Computed values

| crystal | method | remark | result |
|---|---|---|---|
| h-BN monolayer, free-standing, with a 21.8° tilt grain boundary of 5- and 7-membered rings with like-atom N-N bonds, and one Mo atom | RPBE on r2SCAN+rVV10 geometries | not checked against measurements; a trap on the path costs more to leave; from below, a trap on the path costs more to leave; the highest hop lies on one face, not in the crossing | barrier to pass through the sheet from where it lands (from above) 0.76 eV; barrier to pass through the sheet from where it lands (from below) 0.76 eV |
| single Re atom on unsupported graphene with a six-carbon pore, one hexagon in size, whose 6 pore-edge atoms are substituted by O | rev-vdW-DF2 on r2SCAN+rVV10 geometries | not checked against measurements | barrier to pass through the sheet from where it lands 0.52 eV |
| single Ag atom on freestanding monolayer 1H-MoS2 with a top-and-bottom S pair both substituted by O | r2SCAN+rVV10 | not checked against measurements | barrier to pass through the sheet from where it lands 5.94 eV |
| single Sb atom on free-standing monolayer 1H-WS2 with a single W vacancy | RPBE on r2SCAN+rVV10 geometries | not checked against measurements; a trap on the path costs more to leave; assumes that the spin changes freely; leaving the opening costs more | barrier to pass through the sheet from where it lands 1.48 eV |